DFT results

SnSc<sub>4</sub>GeN [Cmcm, #63] was studied in r²SCAN, where its mean Ge–neighbor distance (9 nearest neighbors) equals 2.997 angstrom.
Within r²SCAN, Ti2PtSiGe [Pmc21] is found to have a mean Ge–neighbor distance (9 nearest neighbors) of 2.613 angstrom.
Sn<sub>3</sub>Y<sub>4</sub>La<sub>4</sub>GeO<sub>2</sub> [Amm2, #38] was studied in r²SCAN, where its mean Ge–neighbor distance (9 nearest neighbors) equals 3.259 angstrom.
Within r²SCAN, Ni<sub>2</sub>PtPdSiGe [P2<sub>1</sub>/m, #11] is found to have a mean Ge–neighbor distance (9 nearest neighbors) of 2.526 angstrom and a mean Si–neighbor distance (9 nearest neighbors) of 2.431 angstrom.
Within r²SCAN, Ta<sub>4</sub>Hf<sub>2</sub>SiGe<sub>3</sub> [Amm2, #38] is found to have a mean Ge–neighbor distance (9 nearest neighbors) of 2.695 angstrom.